{"compound": "C5H5O3N", "space_group": "P-1", "method": "DFT-HSE06", "computed band gap [eV]": 4.6}
{"compound": "TlPSe2S", "space_group": "Immm", "method": "DFT-HSE06", "computed band gap [eV]": 1.9}